NbMoNi2Co4 in Cmmm, No. 65 by SevenNet-0 (machine-learned potential) → B0 216 GPa
Sn3Pb3S2Te4 in Pm, No. 6 by MACE-MPA-0 (machine-learned potential) → lowest zone-centre optic mode frequency (negative when imaginary) 25.16 cm-1
NbAs in Cmcm by PBEsol+DMFT → highest long-lived on-site d-electron moment in the paramagnetic (PM) phase 0.068 μ_B, largest instantaneous d-electron local moment 1.731 μ_B, quasiparticle mass renormalization 1.092
WCo4Au4 in Cm, No. 8, keeping the WCo4Rh4 lattice by hybrid DFT (HSE06) → average DOS within approximately ±0.2 eV of the Fermi level 0.288 states/eV per atom, spin polarization ratio near the Fermi energy 18.18 %, largest atomic spin magnetic moment 1.984 μ_B
HfMoSn2S8 in C2/m by DFT (PBEsol) → calculated band-gap energy 0.00 eV
Ni2Co4Al3 in P-3m1, No. 164, keeping the Ti2Co4Al3 lattice by hybrid DFT (HSE06) → calculated band-gap energy 0.00 eV
C12O12Ru4S4 in I-43m, No. 217 by DD-r2SCANH → calculated lowest direct band-gap energy E_dir 4.763 eV
GaAl5SbAs5 in Pmm2, +1.5% shear strain between [100] and [010] by hybrid DFT (HSE06) → calculated band-gap energy 1.64 eV